DFT results

crystal  symmetry  theory  result  measured
lanthanum tin antimonide (La2SnSb4)  No. 115  r²SCAN+rVV10  computed Eg 0.00 eV  -
Ca2Ag  P-62m  DFT-r2SCAN  absorption cross section per unit volume of a small sphere in water from 400 to 700 nm 60 μm²/μm³; absorption cross section per unit volume of a small sphere in water from 700 to 1350 nm 4.8 μm²/μm³  -
V5RuGa2  P-4m2  DFT-r2SCAN  K0 203 GPa  -
M'-dysprosium tantalate  -  DFT-r2SCAN  rigidity modulus 78.7 GPa; modulus of elasticity in tension 204 GPa; negative ratio of transverse to axial strain 0.29; ρ 9.24 g cm⁻³; bulk modulus (K) 160 GPa; universal elastic anisotropy (AU) 0.30  DyTaO4 (phase not stated): Young's modulus = 135.45 GPa
strontium manganese tungsten oxide (Sr2MnWO6)  No. 12  r²SCAN+U  Mn-projected spin moment magnitude from a calculation with spin-orbit coupling 4.19 μB  -
La6Ni3Ag intermetallic  No. 11  DFT-r2SCAN  N(EF) 0.90 per eV per atom  -
ScMgPd2Al2 intermetallic  No. 164  DFT-r2SCAN  Vzz(Al) 3.70 ×10²¹ V/m²; EFG asymmetry parameter η at the Al site 0.00; Al quadrupolar coupling magnitude 13.1 MHz; highest pure quadrupole resonance frequency of aluminum 3.94 MHz  -
RbKMoSe4  P21/m  r²SCAN+rVV10  Rb 4p orbital occupancy per atom 6.0; occupied Rb 4p band centre relative to the VBM -10.53 eV; K 3p orbital occupancy per atom 6.0; occupied K 3p band centre relative to the VBM -13.31 eV; Mo 4d orbital occupancy per atom 5.0; Se 4p orbital occupancy per atom 4.6  -
YSc2MgAu4  R-3m  DFT-r2SCAN  ε2 at 3 eV excluding the intraband (Drude) term 8.4; ε2 at 5 eV excluding the intraband (Drude) term 8.9  -
SrRh3Sn2 intermetallic  No. 191  DFT-r2SCAN  Vzz(Sr) 3.00 ×10²¹ V/m²; EFG asymmetry parameter η at the Sr site 0.00; Sr quadrupolar coupling magnitude 22.1 MHz; highest pure quadrupole resonance frequency of strontium 3.69 MHz; Vzz(Rh) 5.09 ×10²¹ V/m²; EFG asymmetry parameter η at the Rh site 0.31  -
strontium lanthanum niobium oxide (Sr5La6Nb4O24)  No. 15  DFT-r2SCAN  atomic volume 14.4 Å³/atom  -
Ti4CrMn5 intermetallic  No. 123  DFT-r2SCAN  ρ 6.17 g cm⁻³  -
Pd2PtCu4  Immm  DFT-r2SCAN  unscreened free-carrier plasma energy ħω_p 5.12 eV; smallest principal Drude plasma energy ħω_p 4.25 eV; plasmonic quality factor −ε1/ε2 at 633 nm 0.43; solar-weighted absorptance of an optically thick sample 34 %; visible light transmission (VLT) through a 10 nm film 25 %; spectral extent of optical hyperbolicity 0.00 eV  -
potassium chromium fluoride (KCrF4)  No. 63  r²SCAN+U  Vzz(K) -1.79 ×10²¹ V/m²; EFG asymmetry parameter η at the K site 0.66; K quadrupolar coupling magnitude 2.62 MHz; highest pure quadrupole resonance frequency of potassium 1.40 MHz; Vzz(Cr) -6.26 ×10²¹ V/m²; EFG asymmetry parameter η at the Cr site 0.02  -
Zr4SiTe5  No. 12  r²SCAN+rVV10  average Bader volume of Zr 15.2 Å3; average Bader volume of Si 26.4 Å3; average Bader volume of Te 36.8 Å3  -
Fe2Cs2P3O8F7  No. 41  r²SCAN+U  average Bader volume of Cs 37.0 Å3; average Bader volume of Fe 7.4 Å3; average Bader volume of P 2.9 Å3; average Bader volume of O 16.9 Å3; average Bader volume of F 15.9 Å3  -
Ca3La2Pd2  C2/m  DFT-r2SCAN  Pd quadrupolar coupling magnitude 182 MHz; highest pure quadrupole resonance frequency of palladium 52.4 MHz  -
ordered Cs1.5Na0.5AgBi  No. 6  r²SCAN+rVV10  electron DOS effective mass 0.28 m_0; effective DOS Nc (T = 300 K) 3.7e+18 per cm³; gap to the next-higher conduction band 0.28 eV; mh* 3.8 m_0; mdh* 9.5 m_0; effective density of states in the valence band at room temperature 7.4e+20 per cm³  -
C15H22O3  No. 1  r²SCAN+rVV10  single-crystal elastic constant C11 20.2 GPa; single-crystal elastic constant C12 6.3 GPa; single-crystal elastic constant C13 11.2 GPa; single-crystal elastic constant C22 21.7 GPa; single-crystal elastic constant C23 5.7 GPa; single-crystal elastic constant C33 23.5 GPa  -
scandium cobalt silicide (Sc3CoSi3)  No. 12  DFT-r2SCAN  ρλ figure of merit along the worst transport axis 73.8 ×10⁻¹⁶ Ω m²  -
HfZrCoSi2  C2/m  DFT-r2SCAN  Bader partial charge averaged over Hf sites 1.55 e; Bader partial charge averaged over Zr sites 1.35 e; Bader partial charge averaged over Co sites -0.79 e; Bader partial charge averaged over Si sites -1.06 e  -
B2 HgCa  -  DFT-r2SCAN  ε2 at 3 eV excluding the intraband (Drude) term 4.9; ε2 at 5 eV excluding the intraband (Drude) term 5.5  -
Sc5MgRu4  P4/mmm  DFT-r2SCAN  L* (CIELAB colour) 73; a* -2; CIELAB yellow-blue coordinate b* 4; colour coordinate C* (CIELAB) 4  -
bismuth nickel selenide (BiNiSe)  No. 31  DFT-HSE06  largest magnitude of the magnetisation integrated over one Ni-centred atomic sphere 1.04 μB  -